crystal	space group	case	method	remark	result
cubic CoSi	P2$_1$3	point defect Ir$_{Co}$	DFT-PBEsol	not checked against measurements	ΔE$_f$ relative to the most stable Ir site (Co-rich limit set by E$_f$ = 0 for a native defect) 0.00 eV; ΔE$_f$ relative to the most stable Ir site (Si-rich limit set by E$_f$ = 0 for a native defect) 0.00 eV; formation energy above that of the most favorable Ir site, for chemical potentials at the middle of their allowed range 0.00 eV
bare Mo(110)	-	surface Mo atom (bonded to 10 Mo, and to Ti of the adsorbate; level with the adsorbate-free surface's top heavy atom) beside the adsorbed product of the step TiCl3* → TiCl2* + Cl* (earlier: TiCl4 dissociates at its bond to Cl), coverage 0.89 per nm²	r2SCAN on r2SCAN+rVV10 geometries	the product may have lower forms	ground-state Bader charge of Mo -0.27 e; Bader atomic charge q(Mo) in the core-hole final state, hole charge counted -0.73 e
decomposition of adsorbed CH$_3$C(O)$_2$CHC(CH$_3$)O to adsorbed CH$_3$C(CH)O and adsorbed CH$_3$C(O)O on the Ni(111) surface	-	-	RPBE//rev-vdW-DF2	not checked against measurements	reaction energy for separately adsorbed reactants and products -1.84 eV
the reaction AlH(CH3)* → AlH* + CH3* on Al-terminated Al3Ti(110)	-	-	optB88-vdW//rev-vdW-DF2	this method puts whole depositions too far uphill	reaction energy for separately adsorbed reactants and products 0.52 eV
HfO$_2$ (polar orthorhombic, No. 29) doped with V on 12.5% of cation sites and N on 6.25% of anion sites	-	fully relaxed, single Hf$_{28}$V$_4$O$_{60}$N$_4$ SQS	r2SCAN+rVV10	-	Bader charge of V (average) 2.20 e; Bader charge of Hf (average) 2.72 e; Bader charge of O (average) -1.34 e; Bader charge of N (average) -1.22 e
amorphous indium gallium zinc oxide with an atomic ratio of In:Ga:Zn = 1:1:4	-	Zn atom (bonded to 4 O at 1.91 to 2.06 Å), pristine, quenched model 2	LAK on r2SCAN geometries	such values missed their lab check; a learned potential made the glass	⁶⁷Zn quadrupolar coupling constant C_Q 23.4 MHz
the gas-phase dissociative ionization e⁻ + MoMe(CO)3 → MoMe(CO)2⁺ + CO + 2 e⁻	-	-	ωB97M-V//ωB97X-D3(BJ)	not checked against measurements	reaction threshold energy from thermochemistry at 0 K 8.52 eV
an isolated pair of neutral Fe and Ni atoms	-	lowest electronic state found, relative to the separate atoms	scalar-relativistic CCSD(T)	not checked against measurements	interatomic potential energy U(r) at r = 0.25 Å 7817.6 eV; interatomic potential energy U(r) at r = 0.3 Å 5049.3 eV; interatomic potential energy U(r) at r = 0.35 Å 3442.2 eV; interatomic potential energy U(r) at r = 0.4 Å 2425.4 eV; interatomic potential energy U(r) at r = 0.45 Å 1662.0 eV; interatomic potential energy U(r) at r = 0.6 Å 593.2 eV